DFT results

Q: What does DFT (PBEsol) give for a neutral yttrium-on-lanthanum antisite (Y(La)) in YLa2MgO [P4/mmm] (periodic cell with 30 atoms)?
A: The density of states within about 0.4 eV of the Fermi energy is 0.821 states/eV per atom.

Task: estimate the DFT (PBEsol) result for a cadmium atom occupying an aluminum lattice site (Cd(Al)) (site 2 of 2) in Al3AgLa12 [P4/mmm] (1-in-6 replacement).
Answer: density of states within about 0.4 eV of the Fermi energy 1.243 states/eV per atom